crystal & symmetry & theory & result & experiment \\
\hline
Hf2Y3N4 & P-3m1, No. 164 & rev-vdW-DF2 & ρ_calc 8.44 g/cm³; ΔE vs. competing phases 46 meV per atom; electronic density of states at the Fermi level N(E_F) 0.49 per eV per atom & - \\
Sc3P2 & Pnma, No. 62 & DFT (r2SCAN) & ρ_calc 3.46 g/cm³; ΔE vs. competing phases -24 meV per atom; cohesive energy E_c 5.20 eV atom⁻¹; electronic density of states at the Fermi level N(E_F) 0.51 per eV per atom & - \\
Bi3Zr2Hf & Cmcm, No. 63 & DFT (r2SCAN) & ρ_calc 10.90 g/cm³; ΔE vs. competing phases -9 meV per atom; cohesive energy E_c 4.51 eV atom⁻¹; electronic density of states at the Fermi level N(E_F) 0.58 per eV per atom & - \\
ordered Ge0.125Si0.875 & P-43m, No. 215 & r²SCAN+rVV10 & ρ_calc 2.75 g/cm³; ΔE vs. competing phases 4 meV per atom; cohesive energy E_c 4.72 eV atom⁻¹ & - \\
ordered Mg0.4Cd0.2Zn0.4S & I-4m2, No. 119 & r²SCAN+rVV10 & ρ_calc 3.47 g/cm³; ΔE vs. competing phases 38 meV per atom; cohesive energy E_c 3.56 eV atom⁻¹ & - \\
Pt3Co2 & I4/mmm, No. 139 & DFT (r2SCAN) & ρ_calc 16.98 g/cm³; ΔE vs. competing phases 3 meV per atom; cohesive energy E_c 5.44 eV atom⁻¹; electronic density of states at the Fermi level N(E_F) 0.68 per eV per atom & - \\
Ga3ZnTi4 & Fmmm, No. 69 & DFT (r2SCAN) & ρ_calc 6.30 g/cm³; ΔE vs. competing phases 12 meV per atom; cohesive energy E_c 4.06 eV atom⁻¹; electronic density of states at the Fermi level N(E_F) 0.67 per eV per atom & - \\
Mg3HgO4 & Pmn21 & DFT (r2SCAN) & ρ_calc 5.36 g/cm³; ΔE vs. competing phases 128 meV per atom; cohesive energy E_c 4.32 eV atom⁻¹ & - \\
Na5Bi2 & Ibam & DFT (r2SCAN) & ρ_calc 4.18 g/cm³; ΔE vs. competing phases 57 meV per atom; cohesive energy E_c 1.86 eV atom⁻¹; electronic density of states at the Fermi level N(E_F) 0.56 per eV per atom & - \\
Ag3Rb3P2 & R-3m, No. 166 & r²SCAN+rVV10 & ρ_calc 4.78 g/cm³; ΔE vs. competing phases -39 meV per atom; cohesive energy E_c 2.77 eV atom⁻¹ & - \\
osmium digermanide & C2/m, No. 12 & DFT (r2SCAN) & ρ_calc 11.83 g/cm³; ΔE vs. competing phases -11 meV per atom; cohesive energy E_c 5.35 eV atom⁻¹; electronic density of states at the Fermi level N(E_F) 0.09 per eV per atom & density = 11.1 g/cm³ (monoclinic, pycnometric) \\
Bi2PdCa & P4/nmm, No. 129 & DFT (r2SCAN) & ρ_calc 8.92 g/cm³; ΔE vs. competing phases 26 meV per atom; cohesive energy E_c 3.29 eV atom⁻¹; electronic density of states at the Fermi level N(E_F) 0.47 per eV per atom & - \\
AuScO2 & P63/mmc & DFT (r2SCAN) & ρ_calc 8.24 g/cm³; ΔE vs. competing phases 17 meV per atom; cohesive energy E_c 5.71 eV atom⁻¹ & - \\
LuCuO2 & R-3m & DFT (r2SCAN) & ρ_calc 7.76 g/cm³; ΔE vs. competing phases 31 meV per atom; cohesive energy E_c 6.05 eV atom⁻¹ & - \\
BeZn3Se4 & P-43m, No. 215 & r²SCAN+rVV10 & ρ_calc 5.15 g/cm³; ΔE vs. competing phases 16 meV per atom; cohesive energy E_c 3.31 eV atom⁻¹ & - \\
Cs6ReAs4 & P63mc & r²SCAN+rVV10 & ρ_calc 4.68 g/cm³; ΔE vs. competing phases 17 meV per atom; cohesive energy E_c 2.78 eV atom⁻¹; electronic density of states at the Fermi level N(E_F) 0.42 per eV per atom & - \\
ordered MgSnAs0.5P1.5 & C2, No. 5 & r²SCAN+rVV10 & ρ_calc 3.71 g/cm³; ΔE vs. competing phases 2 meV per atom; cohesive energy E_c 3.44 eV atom⁻¹ & - \\
Cu2Ni7 & I4/mmm, No. 139 & DFT (r2SCAN) & ρ_calc 9.27 g/cm³; ΔE vs. competing phases 14 meV per atom; cohesive energy E_c 4.47 eV atom⁻¹; electronic density of states at the Fermi level N(E_F) 0.94 per eV per atom & - \\
HfSrP2 & R-3m, No. 166 & hybrid DFT (HSE06) & ρ_calc 6.01 g/cm³; ΔE vs. competing phases -44 meV per atom & - \\
Al2CoMn & I4/mmm, No. 139 & DFT (r2SCAN) & ρ_calc 5.57 g/cm³; ΔE vs. competing phases 80 meV per atom; cohesive energy E_c 4.13 eV atom⁻¹; electronic density of states at the Fermi level N(E_F) 0.40 per eV per atom & - \\
ZnCu2SiSeS3 & Cm, No. 8 & r²SCAN+rVV10 & ρ_calc 4.46 g/cm³; ΔE vs. competing phases 9 meV per atom; cohesive energy E_c 3.96 eV atom⁻¹ & - \\
ordered AgIn0.5Ga0.5TeSe & C2, No. 5 & DFT (r2SCAN) & ρ_calc 5.76 g/cm³; ΔE vs. competing phases 24 meV per atom; cohesive energy E_c 3.00 eV atom⁻¹ & - \\
NbRuSr2O6 & P2_1/c, No. 14 & DFT (r2SCAN) & ρ_calc 6.15 g/cm³; ΔE vs. competing phases 6 meV per atom; cohesive energy E_c 6.01 eV atom⁻¹; electronic density of states at the Fermi level N(E_F) 0.35 per eV per atom & - \\
LaKTe2 & R-3m, No. 166 & DFT (r2SCAN) & ρ_calc 4.58 g/cm³; ΔE vs. competing phases -110 meV per atom; cohesive energy E_c 4.10 eV atom⁻¹ & - \\